First-principles data

At the PBE0-D3(BJ) level, the gas-phase reaction AlH2(vinyl) → AlH3 + C2H2 (remark: not checked against measurements; the saddle lies below the separated products) shows a ΔH^‡(298 K), single step of 181.7 kJ/mol and a ΔS‡ (298 K, 1 bar), one step of -8 J/(mol K).

At the HSE06 ΔSCF on r²SCAN geometries level, Mg on Si's site next to interstitial K in α-quartz SiO2 (P3221) (charge -1, atom: O with 1 Si at 1.55 Å, 1 Mg at 1.87 Å and 1 K at 2.82 Å, 1.9 Å from the defect) (remark: such values missed their lab check) shows an O 1s core-level shift relative to the perfect crystal of -3.29 eV.

At the PBEsol level, Sb_6 adsorbed on a 2D h-BN monolayer (lowest form found, unreacted with the surface) (remark: the same calculation in r2SCAN+rVV10 missed its lab check) shows a binding energy per atom relative to isolated adatoms (positive = bound) of 2.56 eV, a dissociation energy for loss of one atom as an isolated adatom of 3.16 eV, an average binding energy per atom of the supported cluster, free-atom reference (positive = bound) of 2.61 eV, a fragmentation energy into adsorbed clusters of 4 and 2 atoms of 1.42 eV and a fragmentation energy into adsorbed clusters of 3 and 3 atoms of 3.10 eV.

At the ωB97M-V//ωB97X-D3(BJ) level, the protolytic cleavage of a ligand from WCl₅ by (CH₃)₃CNH₂ yielding W((CH₃)₃CNH)Cl₄ and HCl in the gas phase shows an Eckart tunneling coefficient of the highest-lying transition state at 100 °C of 1.2, an Eckart tunneling coefficient of the highest-lying transition state at 200 °C of 1.1, an Eckart tunneling coefficient of the highest-lying transition state at 300 °C of 1.1 and an Eckart tunneling coefficient of the highest-lying transition state at 400 °C of 1.1.

At the PBEsol level, diffusive transport of carbon along the Rh(111)/TiN(111) coincidence interface (TiN terminated by Ti) (matched at 16:13 surface cells, rotated by 13.9°, TiN strained by -0.4% and -0.4%) (remark: the same calculation in r2SCAN missed its lab check; an idealized interface) shows an interstitial C migration energy along [1̄01] of 2.35 eV and an interstitial C migration energy along [12̄1] of 2.35 eV.

According to rev-vdW-DF2, CH₃F on Al/Co-terminated CoAl(110) has an internal C-H bond length of the adsorbate of 1.10 Å and an internal C-F bond length of the adsorbate of 1.42 Å.

At the LAK on r²SCAN geometries level, an In atom (neighbours O at 2.11, 2.12, 2.16, 2.22 and 2.29 Å; nearest metal In at 3.28 Å; 5.09 Å from the defect) at an O vacancy (charge +1; the missing O was bonded to 2 In and 1 Ga; nearest metals Ga at 1.9 Å, In at 2.7 Å, Ga at 3.0 Å, Ga at 3.2 Å and In at 3.2 Å) in amorphous In-Ga oxide (In:Ga = 1:2) (remark: a learned potential made the glass; it may ionize in a larger cell; this form is never the stable one in HSE06) shows a s-like net spin within the atom's PAW radius of 0.006 electrons, a p contribution to the atom's net spin in its projector augmented-wave (PAW) sphere of 0.000 electrons and a d-orbital spin population in the atom's PAW sphere of 0.000 electrons.

At the HSE06 (partly with r²SCAN force constants) + T-matrix and Boltzmann transport level, nitrogen replacing phosphorus in zinc blende aluminium phosphide (neutral) (remark: the same calculation in r2SCAN missed its lab check) shows a defect concentration nd that lowers κL by 10% at 300 K of 1.8e+19 cm^-3 and a defect concentration nd that lowers κL by 50% at 300 K of 3.3e+20 cm^-3.